Calculations on ordered GeS<sub>0.75</sub>Se<sub>0.25</sub> (P4/mmm) with GGA-PBEsol yield an average volume per atom of 19.7 Å^3/atom.